Simulation summary

| crystal | space group | functional | result |
|---|---|---|---|
| AgCu3O2 | R-3m | MACE-MPA-0 (machine-learned potential) | isotropic shear modulus μ (Hill approximation) 5.13 GPa; Hill-averaged Young's modulus 15.03 GPa; single-crystal elastic constant C11 93.63 GPa; single-crystal elastic constant C12 67.96 GPa; single-crystal elastic constant C13 63.11 GPa; single-crystal elastic constant C33 77.19 GPa |
| Na$_{3}$As$_{2}$PH$_{18}$ | P$\bar{3}$m1 | PET-OMat-S (machine-learned potential) | isotropic shear modulus μ (Hill approximation) 7.17 GPa; Hill-averaged Young's modulus 19.14 GPa; highest Γ-point phonon frequency of the simulation cell 1964 1/cm; enthalpy of mixing ΔH$_{mix}$ from the R$\bar{3}$m end members NaPH$_{6}$ and NaAsH$_{6}$ -1.361 meV per atom |
| CaIrS$_{2}$O | Cmcm | SevenNet-l3i5 (machine-learned potential) | isotropic shear modulus μ (Hill approximation) 30.20 GPa; Hill-averaged Young's modulus 79.93 GPa; highest Γ-point phonon frequency of the simulation cell 410.3 1/cm; enthalpy of mixing ΔH$_{mix}$ from the Cmcm end members CaIrO$_{3}$ and CaIrS$_{3}$ 143.8 meV per atom; Poisson's ratio ν$_{H}$ in the Hill approximation 0.323; v$_{L}$ (polycrystal) 4.341 km s⁻¹ |
| IrPtCu$_{2}$Al$_{8}$ | P422 | PET-MAD-S 1.6 (machine-learned potential) | isotropic shear modulus μ (Hill approximation) 29.54 GPa; Hill-averaged Young's modulus 82.11 GPa; highest Γ-point phonon frequency of the simulation cell 342.1 1/cm; enthalpy of mixing ΔH$_{mix}$ from the I422 end members PtCuAl$_{4}$ and IrCuAl$_{4}$ 0.244 meV per atom |
| ZnGeN2 | R3m | DFT (PBEsol) | isotropic shear modulus μ (Hill approximation) 77.66 GPa; Hill-averaged Young's modulus 201.2 GPa; single-crystal elastic constant C11 285.5 GPa; single-crystal elastic constant C12 120.1 GPa; single-crystal elastic constant C13 86.05 GPa; single-crystal elastic constant C33 321.7 GPa |
| zinc-blende SiGe | F-43m | GFN1-xTB (tight binding) | isotropic shear modulus μ (Hill approximation) 38.85 GPa; Hill-averaged Young's modulus 99.63 GPa; single-crystal elastic constant C11 114.0 GPa; single-crystal elastic constant C12 57.39 GPa; single-crystal elastic constant C44 48.02 GPa; Poisson's ratio ν$_{H}$ in the Hill approximation 0.282 |
| BiSb$_{3}$S$_{4}$Br$_{4}$ | Pm | PET-OMat-S+D3(BJ) (machine-learned potential) | isotropic shear modulus μ (Hill approximation) 12.20 GPa; Hill-averaged Young's modulus 31.28 GPa; highest Γ-point phonon frequency of the simulation cell 314.9 1/cm; enthalpy of mixing ΔH$_{mix}$ from the Pnma end members SbSBr and BiSBr 0.73 meV per atom; Poisson's ratio ν$_{H}$ in the Hill approximation 0.282 |
| BiSbSTe$_{2}$ | Pm | DFT (PBEsol) | isotropic shear modulus μ (Hill approximation) 17.60 GPa; Hill-averaged Young's modulus 43.63 GPa; Poisson's ratio ν$_{H}$ in the Hill approximation 0.239; v$_{L}$ (polycrystal) 2.764 km s⁻¹; polycrystalline transverse sound velocity 1.619 km s⁻¹ |
| ordered SrTe$_{0.75}$Se$_{0.25}$ | Pm$\bar{3}$m | DFT (PBEsol) | isotropic shear modulus μ (Hill approximation) 23.15 GPa; Hill-averaged Young's modulus 57.59 GPa; highest Γ-point phonon frequency of the simulation cell 140.7 1/cm; enthalpy of mixing ΔH$_{mix}$ from the Fm$\bar{3}$m end members SrTe and SrSe 28.02 meV per atom; Poisson's ratio ν$_{H}$ in the Hill approximation 0.244; v$_{L}$ (polycrystal) 3.751 km s⁻¹ |
| Al$_{2}$In$_{4}$SbAs$_{4}$P | P1 | SevenNet-0 (machine-learned potential) | isotropic shear modulus μ (Hill approximation) 20.11 GPa; Hill-averaged Young's modulus 53.12 GPa; highest Γ-point phonon frequency of the simulation cell 361.7 1/cm; enthalpy of mixing ΔH$_{mix}$ from the Cm end members In$_{6}$SbAs$_{4}$P and Al$_{6}$SbAs$_{4}$P -3.061 meV per atom; Poisson's ratio ν$_{H}$ in the Hill approximation 0.321; Vickers hardness (empirical model) 3.036 GPa |
| MgZnSiGeO6 | R3 | rigid-ion Morse (force field) | isotropic shear modulus μ (Hill approximation) 86.40 GPa; Hill-averaged Young's modulus 225.5 GPa; single-crystal elastic constant C11 382.7 GPa; single-crystal elastic constant C12 160.5 GPa; single-crystal elastic constant C13 84.64 GPa; single-crystal elastic constant C33 328.8 GPa |
| ScIn$_{2}$Ga$_{3}$N$_{6}$ | Cm | PET-OMat-S (machine-learned potential) | isotropic shear modulus μ (Hill approximation) 66.51 GPa; Hill-averaged Young's modulus 172.5 GPa; Poisson's ratio ν$_{H}$ in the Hill approximation 0.297; v$_{L}$ (polycrystal) 6.318 km s⁻¹; polycrystalline transverse sound velocity 3.396 km s⁻¹; Debye temperature (elastic) 472.7 K |